DFT results

an O vacancy with added H near the interface of Al2O3 on As-terminated In0.5Ga0.5As(001), 1.0 Å into the amorphous Al2O3 from interface 1, the upper As-terminated (001) face of In0.5Ga0.5As against Al2O3
functional: HSE06
remark: one site in one model; shallow levels aren't counted
stable charge with the Fermi level at the VBM of In0.5Ga0.5As: 1 e
stable charge with the Fermi level at the CBM of In0.5Ga0.5As: -1 e